DFT results

* monoclinic MgZnCd3O5 (space group Cm, monoclinic): DFT-PBEsol ΔE_mix vs. Cm MgZn4O5 and Cm MgCd4O5 7.927 meV atom⁻¹